DFT results

crystal & symmetry & system & theory & magnetic moment per atom [Bohr magnetons per atom] & lab value \\
\hline
InGaAlVAs4 & Pm, #6 & uniaxial [100] strain of +1.6% & hybrid DFT (HSE06) & 0.2 & - \\
L12 FePd3 & - & - & MVS & 1.1 & saturation moment per atom 1.06 μB (Cu3Au type, 300 K) \\